Computed values

Fd-3m LaRh2(100) on I4mm BaSrTi2O6(110) [perovskite (100)] / r²SCAN+rVV10 (remark: this method failed a lab check: work of separation) / ideal work of separation (W$_{sep}$): 2.16 J m-2
I41/amd YSi2(001) on P63/mmc WS2(0001) / r²SCAN+rVV10 (remark: this method failed a lab check: work of separation) / ideal work of separation (W$_{sep}$): 0.33 J m-2
YOF(0001) (R$\bar{3}$m)/PbTi$_3$O$_7$(001) (P2$_1$/m) / r²SCAN+rVV10 / ideal work of separation (W$_{sep}$): 1.21 J m-2 / smallest cross-interface atomic separation: 2.00 Å / interfacial dipole: -0.48 eV
SrS(100) (Fm$\bar{3}$m)/BaHBr(001) (P4/nmm) / r²SCAN+rVV10 / ideal work of separation (W$_{sep}$): 0.24 J m-2 / smallest cross-interface atomic separation: 3.38 Å / interfacial dipole: -0.42 eV
Mo(110) (Im$\bar{3}$m)/VIr$_3$(110) (Pm$\bar{3}$m) / r²SCAN+rVV10 / ideal work of separation (W$_{sep}$): 5.64 J m-2 / smallest cross-interface atomic separation: 2.51 Å / contact potential difference Φ(Mo) − Φ(VIr$_3$): 0.04 eV
InGaSb$_2$(100) (P$\bar{4}$m2) [zincblende (110)]/La$_2$O$_3$(110) (Ia$\bar{3}$) / r²SCAN+rVV10 / ideal work of separation (W$_{sep}$): 0.53 J m-2 / smallest cross-interface atomic separation: 2.13 Å / interfacial dipole: 1.77 eV
WSi$_2$(001) (I4/mmm)/KAs(001) (P2$_1$2$_1$2$_1$) / r²SCAN+rVV10 (remark: this method failed a lab check: work of separation) / ideal work of separation (W$_{sep}$): 0.60 J m-2
PrH$_2$(110) (Fm$\bar{3}$m)/Ba$_2$PbO$_4$(001) (I4/mmm) / r²SCAN+rVV10 (remark: this method failed a lab check: work of separation) / ideal work of separation (W$_{sep}$): 1.57 J m-2
Bi$_4$Si$_3$O$_{12}$(110) (I$\bar{4}$3d)/Hf$_2$N$_2$S(01$\bar{1}$1) (P$\bar{3}$m1) / r²SCAN+rVV10 / ideal work of separation (W$_{sep}$): 0.75 J m-2 / smallest cross-interface atomic separation: 2.23 Å / interfacial dipole: -0.35 eV
KMnF$_3$(110) (Pm$\bar{3}$m)/GdScO$_3$(001) (Pnma) / r²SCAN+rVV10 / ideal work of separation (W$_{sep}$): 2.18 J m-2 / smallest cross-interface atomic separation: 2.02 Å
R-3m BaGeF6(11-20) on Fm-3m GeTe(111) / r²SCAN+rVV10 / ideal work of separation (W$_{sep}$): 0.23 J m-2 / smallest cross-interface atomic separation: 2.76 Å / interfacial dipole: -0.02 eV
Pm-3m YZn(110) on P4/mmm TaRu(101) / r²SCAN+rVV10 / ideal work of separation (W$_{sep}$): 3.29 J m-2 / smallest cross-interface atomic separation: 2.72 Å / contact potential difference Φ(YZn) − Φ(TaRu): -1.00 eV